First-principles data

| formula | system | method | remark | activation barrier (from the adsorbed state) [eV] |
|---|---|---|---|---|
| α-cristobalite SiO₂(101) with 4.9 ≡Si-OH per nm² (one OH per surface Si bearing it) | etch step (*O)3Si(OH) + HF(g) + HF(g) → (*O)3SiF + HF(g) + H2O(g) (HF replacing OH, with a second HF as the proton's relay), 1.63 nm² cell | r2SCAN+rVV10 | this method missed its lab check on barriers | 0.92 |